DFT results

Calculations on a C atom (in C12H33N4Zr; bonded to 3 H and C; C-C 1.51 Å) of reacted Zr(NEtMe)4 (turned into C12H33N4Zr (with H from the slab, on O)) on hydroxylated α-quartz SiO₂(0001) (9.7 geminal OH/nm²) (adsorbate coverage of 0.70 per nm²) with r2SCAN ΔSCF on r2SCAN+rVV10 geometries (remark: not checked against measurements; other products may be lower) yield a core-level C 1s binding-energy shift (relative to C bonded to 3 H and C in gaseous Zr(NEtMe)4) of 0.60 eV, an initial-state part of the C 1s shift (relative to C bonded to 3 H and C in gaseous Zr(NEtMe)4) of 1.10 eV and a final-state (screening) part of the C 1s shift (relative to C bonded to 3 H and C in gaseous Zr(NEtMe)4) of -0.50 eV.
With PBEsol ΔSCF on r2SCAN+rVV10 geometries, we obtain for a C atom (bonded to H and 2 C, and to N of the surface) of intact adsorbed pyridine on bare β-Si₃N₄ (0001) surface (adsorbate coverage of 0.67 per nm²) (remark: not checked against measurements; the surface is metastable, as it has a lower form) a core-level C 1s binding-energy shift (relative to C bonded to H and 2 C in gaseous pyridine, 1.39 and 1.39 Å from its heavy neighbours) of 0.56 eV.
Calculations on P_Si-C_Si in 4H-SiC (P6₃mc, #186) (4H polytype, charge +1, on the Si site with 4 C at 1.88 to 1.89 Å, atom: C with 4 C at 1.66 to 1.72 Å, part of the defect) with PBEsol ΔSCF on r2SCAN geometries (remark: such values missed their lab check) yield a C 1s core-level shift with respect to the site-averaged pristine bulk value of 3.74 eV.
With r2SCAN ΔSCF on r2SCAN+rVV10 geometries, we obtain for a C atom (bonded to 2 H, N and C; one of 2 alike) of intact adsorbed SiMe3(NEt2) on clean (0001) surface of ruthenium (adsorbate coverage of 0.99 per nm²) (remark: not checked against measurements) a core-level C 1s binding-energy shift (relative to C bonded to 2 H, N and C in gaseous SiMe3(NEt2), after adding the adsorbate-free surface's work function) of -0.36 eV, an initial-state part of the C 1s shift (relative to C bonded to 2 H, N and C in gaseous SiMe3(NEt2), after adding the adsorbate-free surface's work function) of 2.05 eV and a final-state (screening) part of the C 1s shift (relative to C bonded to 2 H, N and C in gaseous SiMe3(NEt2), after adding the adsorbate-free surface's work function) of -2.41 eV.
With RPBE ΔSCF on r2SCAN+rVV10 geometries, we obtain for a C atom (bonded to H and 2 N) of intact adsorbed imidazole on Mo(110), with half a layer of O in threefold hollows (2×1) (coverage 0.89 per nm²) (remark: not checked against measurements; at best metastable, as a reacted form is lower) a core-level C 1s binding-energy shift (relative to C bonded to H and 2 N in gaseous imidazole, after adding the adsorbate-free surface's work function) of -0.73 eV.
Calculations on a C atom (bonded to H and 2 C) of intact adsorbed acetylacetone (enol) on pristine GaAs (110) facet (adsorbate coverage of 0.74 per nm²) with HSE06 ΔSCF on r2SCAN+rVV10 geometries (remark: not checked against measurements; less sure, as electrons probably drifted into a level that the hole pulls down) yield a C 1s binding energy shift relative to C bonded to H and 2 C in gas-phase acetylacetone of -0.04 eV.
With r2SCAN ΔSCF on r2SCAN+rVV10 geometries, we obtain for a C atom (in C5H5Mg; bonded to H, 2 C and Mg; one of 5 alike) of reacted MgCp2 (split into C5H5Mg (on Cu) and C5H5 (on Cu)) on bare Cu(111) (coverage 1.14 per nm²) (remark: not checked against measurements; other products may be lower; a charge-transfer final state, so the main line may lie higher) a core-level C 1s binding-energy shift (relative to C bonded to H, 2 C and Mg in gaseous MgCp2, after adding the adsorbate-free surface's work function) of -0.57 eV and a final-state (screening) part of the C 1s shift (relative to C bonded to H, 2 C and Mg in gaseous MgCp2, after adding the adsorbate-free surface's work function) of -1.49 eV.
Calculations on a C atom (bonded to 2 H, O and C) of intact adsorbed SiMe3(OEt) on hydroxylated monoclinic HfO₂ (1̄11) facet with 2.3 terminal OH and 2.3 μ-OH groups per nm² (adsorbate coverage of 0.76 per nm²) with PBEsol ΔSCF on r2SCAN+rVV10 geometries (remark: not checked against measurements) yield a core-level C 1s binding-energy shift (relative to C bonded to 2 H, O and C in gaseous SiMe3(OEt)) of -0.46 eV.
Calculations on a C atom (bonded to 3 H and C; 3.1 Å above the adsorbate-free surface's top heavy atom) of intact adsorbed Ru(EtCp)2 on bare α-Al2O3(0001) (coverage 0.73 per nm²) with r2SCAN ΔSCF on r2SCAN+rVV10 geometries (remark: not checked against measurements) yield a core-level C 1s binding-energy shift (relative to C bonded to 3 H and C in gaseous Ru(EtCp)2) of 0.00 eV, an initial-state part of the C 1s shift (relative to C bonded to 3 H and C in gaseous Ru(EtCp)2) of 0.84 eV and a final-state (screening) part of the C 1s shift (relative to C bonded to 3 H and C in gaseous Ru(EtCp)2) of -0.84 eV.
Calculations on a C atom (bonded to H and 2 C) of intact adsorbed acetylacetone (enol) on bare Ge(100) p(2×2) surface with tilted dimers (adsorbate coverage of 0.78 per nm²) with PBEsol ΔSCF on r2SCAN+rVV10 geometries (remark: not checked against measurements) yield a C 1s binding energy shift relative to C bonded to H and 2 C in gas-phase acetylacetone of -1.65 eV.
With HSE06 ΔSCF on r2SCAN+rVV10 geometries, we obtain for a C atom (in C9H17N2Zr; bonded to H, 2 C and Zr; one of 5 alike) of the adsorbed product of the step O-H* + ZrCp(NMe2)3 → O-Zr(C5H5)(NMe2)2* + HNMe2 on hydroxylated monoclinic ZrO2(-111), with 4.5 bridging OH per nm² (coverage 0.75 per nm²) (remark: not checked against measurements; the product may have lower forms) a core-level C 1s binding-energy shift (relative to C bonded to H, 2 C and Zr in gaseous ZrCp(NMe2)3) of -0.64 eV.
With PBEsol ΔSCF on HSE06 geometries, we obtain for a C atom (bonded to 1 N at 1.57 Å and 3 Si at 1.93 to 1.96 Å; bonded to the added N; 1.3 Å into the 4H-SiC from the interface at the Si face (0001) of 4H-SiC) at a C dangling bond (backed by three C, a C on a Si site of the top layer) with N in place of the C (charge 0; 0.9 Å into the 4H-SiC from the interface at the Si face (0001) of 4H-SiC) in a stack of model 4 of a 4H-SiC slab with SiO₂-covered polar surfaces (remark: atoms' shifts narrowly missed their lab check; one small model of the interface) a XPS binding-energy shift of C 1s from the same atom's defect-free value of 0.62 eV, a ΔE_B^initial(C 1s) vs. the same atom without the defect of 0.70 eV and a C 1s chemical shift due to final-state effects, relative to the same atom in the defect-free system of -0.08 eV.
Calculations on a C atom (in C2H6GaO; bonded to 3 H and C) of the adsorbed product of the step O-GaEt2* + H2O → O-GaEt(OH)* + C2H6 (earlier: GaEt3 binds at O-H and loses Et as C2H6) on amorphous InGaZnO4 with 6.9 OH per nm² (coverage 0.86 per nm²) with HSE06 ΔSCF on r2SCAN+rVV10 geometries (remark: not checked against measurements; one small patch, and a learned potential made the glass; the surface is metastable, as it has a lower form; the product may have lower forms) yield a C 1s binding energy shift relative to C bonded to 3 H and C in gas-phase GaEt3 of -0.18 eV.
With PBEsol ΔSCF on r2SCAN+rVV10 geometries, we obtain for a C atom (bonded to 3 H and C; C-C 1.51 Å) of intact adsorbed AlEt3 on bare Si(100) p(2×2) surface with tilted dimers (adsorbate coverage of 0.85 per nm²) (remark: not checked against measurements; at best metastable, as a reacted form is lower) a C 1s core-level shift with respect to C bound to 3 H and one C in gas-phase triethylaluminum of -1.14 eV.
With r2SCAN ΔSCF on r2SCAN+rVV10 geometries, we obtain for a C atom (in C2H5S; bonded to 2 H, C and S) of the adsorbed product of the step EtSH → SEt* + H* (EtSH dissociates at a bond to H) on clean (110) surface of tungsten (adsorbate coverage of 0.88 per nm²) (remark: not checked against measurements; the product may have lower forms) a core-level C 1s binding-energy shift (relative to C bonded to 2 H, C and S in gaseous EtSH, after adding the adsorbate-free surface's work function) of -1.70 eV, an initial-state part of the C 1s shift (relative to C bonded to 2 H, C and S in gaseous EtSH, after adding the adsorbate-free surface's work function) of 1.32 eV and a final-state (screening) part of the C 1s shift (relative to C bonded to 2 H, C and S in gaseous EtSH, after adding the adsorbate-free surface's work function) of -3.02 eV.
Calculations on a C atom (bonded to O and 2 C, and to O of the surface) of intact adsorbed hexafluoroacetylacetone (enol) on Ir(111) with one fcc-bound O atom per four top-layer Ir atoms (2×2 periodicity) (adsorbate coverage of 0.98 per nm²) with r2SCAN ΔSCF on r2SCAN+rVV10 geometries (remark: not checked against measurements; a bond of the surface opens) yield a core-level C 1s binding-energy shift (relative to C bonded to O and 2 C in gaseous Hhfac, 1.31, 1.36 and 1.52 Å from its heavy neighbours, after adding the adsorbate-free surface's work function) of -1.08 eV, an initial-state part of the C 1s shift (relative to C bonded to O and 2 C in gaseous Hhfac, 1.31, 1.36 and 1.52 Å from its heavy neighbours, after adding the adsorbate-free surface's work function) of 1.13 eV and a final-state (screening) part of the C 1s shift (relative to C bonded to O and 2 C in gaseous Hhfac, 1.31, 1.36 and 1.52 Å from its heavy neighbours, after adding the adsorbate-free surface's work function) of -2.21 eV.
With r2SCAN ΔSCF on r2SCAN+rVV10 geometries, we obtain for a C atom (in C3H5O; bonded to 2 H and 2 C) of reacted EtCOOH (split into C3H5O (on Co and Si) and OH (on Si)) on adsorbate-free (111) surface of CoSi₂ with Si/Co/Si as its top three atomic layers (adsorbate coverage of 0.91 per nm²) (remark: not checked against measurements; other products may be lower) a core-level C 1s binding-energy shift (relative to C bonded to 2 H and 2 C in gaseous EtCOOH, after adding the adsorbate-free surface's work function) of -1.79 eV, an initial-state part of the C 1s shift (relative to C bonded to 2 H and 2 C in gaseous EtCOOH, after adding the adsorbate-free surface's work function) of 0.55 eV and a final-state (screening) part of the C 1s shift (relative to C bonded to 2 H and 2 C in gaseous EtCOOH, after adding the adsorbate-free surface's work function) of -2.34 eV.
With r2SCAN ΔSCF on r2SCAN+rVV10 geometries, we obtain for a C atom (in C6H6N; bonded to N and 2 C) of the adsorbed product of the step OH* + aniline → NHPh* + H2O on hydroxylated anatase TiO2(001), with 4.7 terminal OH per nm² (coverage 0.78 per nm²) (remark: not checked against measurements; the real surface's full reconstruction is left out; the product may have lower forms) a ΔE_B(C 1s) relative to C bound to N and 2 C in aniline(g) of -0.63 eV, an initial-state part of the C 1s shift (relative to C bonded to N and 2 C in gaseous aniline) of 0.78 eV and a final-state (screening) part of the C 1s shift (relative to C bonded to N and 2 C in gaseous aniline) of -1.41 eV.
With PBEsol ΔSCF on r2SCAN+rVV10 geometries, we obtain for a C atom (bonded to 2 C and 2 Co) of intact adsorbed dicobalt hexacarbonyl tert-butylacetylene on clean (111) surface of rhodium (adsorbate coverage of 1.01 per nm²) (remark: not checked against measurements; at best metastable, as a reacted form is lower) a core-level C 1s binding-energy shift (relative to C bonded to 2 C and 2 Co in gaseous CCTBA, after adding the adsorbate-free surface's work function) of -1.34 eV.
Calculations on a C atom (in C3H9Si; bonded to 3 H and Si; one of 3 alike) of the adsorbed product of the step SiMe3(NMe2) → SiMe3* + NMe2* on pristine MgO (100) facet (adsorbate coverage of 0.71 per nm²) with r2SCAN ΔSCF on r2SCAN+rVV10 geometries (remark: not checked against measurements; the product may have lower forms) yield a C 1s core-electron binding energy (CEBE) relative to that of C with 3 H and one Si as bonded neighbours in the free Me3SiNMe2 molecule of -1.25 eV, a C 1s BE shift (initial-state only, vs. C bound to 3 H and Si in TMSDMA gas) of -0.21 eV and a final-state contribution to the C 1s core-level shift relative to C bonded to 3 H and Si in gas-phase SiMe3(NMe2) of -1.04 eV.